Calculated properties

Br-substituted H:Si(100)-(2×1) (0.8 Br/nm² replacing H, originally one H per dimer atom), recoil ejection of SiBr from the surface, 1.18 nm² cell, 0 K, initial velocity along the outward normal given to the whole SiBr unit, which is anchored by 3 Si-Si bonds and whose Si sits 2.08 Å below the top atom
functional: r2SCAN molecular dynamics
remark: this method missed its lab check on differences between elements' cohesive energies; a weaker kick already tears the group apart; the threshold for a recoil of one of its atoms alone could be quite different
threshold recoil energy (at which the Si leaves as Si): 18.5 eV

clean Al(111) + 7.3 F/nm², recoil ejection of AlF from the surface, AlF with 3 Al-F bonds to the surface given a translational kick straight out along the normal, its Al starting 1.58 Å under the highest atom, in a 0.83 nm² cell at 0 K
functional: r2SCAN molecular dynamics
remark: this method missed its lab check on differences between elements' cohesive energies; the threshold for a recoil of one of its atoms alone could be quite different
threshold recoil energy: 9.19 eV
ratio of the threshold recoil energy to the frozen-atom removal energy: 1.34

initially bare cubic TaN(100), then modified (added F: 10.4 per nm²), recoil ejection of F from the surface, outermost F atom with 1 F-Ta bond to the surface, recoil along the outward surface normal, 0.77 nm² cell, 0 K
functional: r2SCAN molecular dynamics
remark: not checked against measurements; r2SCAN probably overstates the slab's magnetism
threshold recoil energy: 5.96 eV
ratio of the threshold recoil energy to the frozen-atom removal energy: 1.01

initially bare amorphous InGaZnO4, then modified (added HF: 6.0 per nm²), recoil ejection of F from the surface, kick along the outward normal to the F atom, which has 1 F-Zn and 1 F-In bonds to the surface and lies 0.38 Å below the highest atom, 1.16 nm² cell at 0 K
functional: r2SCAN molecular dynamics
remark: not checked against measurements; the fragment may still share charge with the slab where its flight was stopped; a learned potential made the glass
threshold recoil energy: 6.01 eV
ratio of the threshold recoil energy to the frozen-atom removal energy: 1.05

bare In0.5Ga0.5As(110), recoil ejection of Ga from the surface, kick along the outward normal to the Ga atom, which has 3 Ga-As bonds to the surface and lies 0.84 Å below the highest atom, 1.46 nm² cell at 0 K
functional: r2SCAN molecular dynamics
remark: not checked against measurements
threshold recoil energy: 6.37 eV
ratio of the threshold recoil energy to the frozen-atom removal energy: 1.09

originally bare monoclinic HfO2(-111) to which HBr has been added at 10.7 per nm², recoil ejection of H3O from the surface, outward-normal kick to the whole H3O, not covalently bound, O 1.57 Å below the topmost atom, 1.31 nm² surface cell at 0 K
functional: r2SCAN molecular dynamics
remark: not checked against measurements; it's an ion on the surface but leaves neutral, so this includes moving an electron; it passes close to another atom; the threshold for a recoil of one of its atoms alone could be quite different
threshold recoil energy: 5.96 eV
ratio of the threshold recoil energy to the frozen-atom removal energy: 1.09

Mo(110), with half a layer of O in threefold hollows (2×1), then modified (added Cl: 7.2 per nm²), recoil ejection of Cl from the surface, kick along the outward normal to the Cl atom, which has 3 Cl-Mo bonds to the surface and is outermost, 1.12 nm² cell at 0 K
functional: r2SCAN molecular dynamics
remark: this method missed its lab check on differences between elements' cohesive energies; the fragment may still share charge with the slab where its flight was stopped
threshold recoil energy: 3.23 eV
ratio of the threshold recoil energy to the frozen-atom removal energy: 1.06

fluorinated α-Al2O3(0001), with 15.3 bridging F per nm², then modified (O replaced by 2 F: 2.9 per nm²), recoil ejection of AlF from the surface, AlF with 5 Al-F bonds to the surface given a translational kick straight out along the normal, its Al starting 1.35 Å under the highest atom, in a 1.37 nm² cell at 0 K
functional: r2SCAN molecular dynamics
remark: not checked against measurements; may be off, as the trajectory didn't conserve energy well; the threshold for a recoil of one of its atoms alone could be quite different
threshold recoil energy (at which the Al leaves as AlF3): 6.66 eV

AlN(0001), with three F for every four top Al atoms, recoil ejection of F from the surface, kick along the outward normal to the F atom, which has 1 F-Al bond to the surface and is outermost, 1.00 nm² cell at 0 K
functional: r2SCAN molecular dynamics
remark: not checked against measurements; the fragment may still share charge with the slab where its flight was stopped
threshold recoil energy: 7.64 eV
ratio of the threshold recoil energy to the frozen-atom removal energy: 1.09

α-cristobalite SiO2(101) with 4.9 single silanols per nm² after addition of 4.9 HCl per nm², recoil ejection of HCl from the surface, outward-normal kick to the whole HCl, not covalently bound, H 0.34 Å below the topmost atom, 1.63 nm² surface cell at 0 K
functional: r2SCAN molecular dynamics
remark: not checked against measurements; the threshold for a recoil of one of its atoms alone could be quite different
threshold recoil energy: 0.651 eV
ratio of the threshold recoil energy to the frozen-atom removal energy: 1.08

(100) germanium substrate, originally bare with buckled dimers in a p(2×2) pattern, that has taken up 1.6 × 10¹⁴ Br atoms cm⁻², recoil ejection of Br from the surface, outermost Br atom with 1 Br-Ge bond to the surface, recoil along the outward surface normal, 1.28 nm² cell, 0 K
functional: r2SCAN molecular dynamics
remark: this method missed its lab check on differences between elements' cohesive energies
threshold recoil energy: 3.77 eV
ratio of the threshold recoil energy to the frozen-atom removal energy: 1.15

GaAs(110) slab whose top Ga atoms each carry one OH and whose top As atoms each carry one H, recoil ejection of Ga(OH) from the surface, Ga(OH) with 3 Ga-As bonds to the surface given a translational kick straight out along the normal, its Ga starting 1.94 Å under the highest atom, in a 1.35 nm² cell at 0 K
functional: r2SCAN molecular dynamics
remark: not checked against measurements; may be off, as the trajectory didn't conserve energy well; the threshold for a recoil of one of its atoms alone could be quite different
threshold recoil energy: 6.47 eV
ratio of the threshold recoil energy to the frozen-atom removal energy: 1.51